Compound & System & Functional & Remark & Result \\
\hline
Ru (0001), bare & reaction Rh(acac)3 → C15H20O6Rh* + H* (by C-H scission; Rh(acac)3 = tris(acetylacetonato)rhodium) at a full inhibitor layer of (dimethylamino)trimethylsilane (bound by SiMe3(NMe2) → SiC5H14N* + ½ H2; 1.9 per nm²), less one molecule per cell,, A = 1.57 nm² per cell & r2SCAN+rVV10 & not checked against measurements & reaction energy with the products still adsorbed, referenced to the separated reactants -2.51 eV \\
hydroxylated monoclinic ZrO$_2$ ($\bar{1}$11) surface with a bridging OH density of 4.5 nm⁻² & reaction [C2H5O]* + Ru(tmm)(CO)3 → [C2H5O]Ru(tmm)(CO)2* + CO (Ru(tmm)(CO)3 = tricarbonyl(trimethylenemethane)ruthenium) at a full inhibitor layer of ethanol (bound by EtOH + OH* → C2H5O* + H2O; 4.5 per nm²), A = 1.33 nm² per cell & r2SCAN+rVV10 & an unconfirmed saddle & Ru–O distance of the forming or breaking bond in the activated complex 3.62 Å; Ru–C distance of the forming or breaking bond in the activated complex 2.79 Å \\
bare TiN(100) surface & reaction Mn(iPr-amd)2 → Mn(iPr-amd)* + iPr-amd* (Mn(iPr-amd)2 = bis(N,N'-diisopropylacetamidinato)manganese) at a full inhibitor layer of aniline (bound by aniline → C6H6N* + ½ H2; 4.5 per nm²), less one molecule per cell,, surface cell area 1.78 nm², p = 10 Pa & transition-state theory on rev-vdW-DF2//r2SCAN+rVV10 & not checked against measurements; a surface atom is drawn up, over an unknown barrier; from a constrained structure, not a true saddle; the final products' energy is unknown; the top may be a constrained point on the way into the layer; with estimated vibrations & log10 of the net rate per site in s⁻¹ at 150 °C, for this reaction in the absence of competing ones -56.2; log10 of the net rate per site in s⁻¹ at 250 °C, for this reaction in the absence of competing ones -46.4; log10 of the net rate per site in s⁻¹ at 350 °C, for this reaction in the absence of competing ones -39.7 \\
a-HfO$_2$ with a surface OH coverage of 6.7 per nm² & trimethylgallium adsorbed on a full inhibitor layer of aniline (bound by aniline + OH* → C6H6N* + H2O; 4.2 per nm²), less one molecule per cell,, surface cell area 1.19 nm², p = 10 Pa & transition-state theory on rev-vdW-DF2//r2SCAN+rVV10 & not checked against measurements; one patch of a glass that a learned potential made; with estimated vibrations & log10 of the equilibrium site occupancy (fraction of sites) by the intact molecule at 250 °C, neglecting reactions -7.4 \\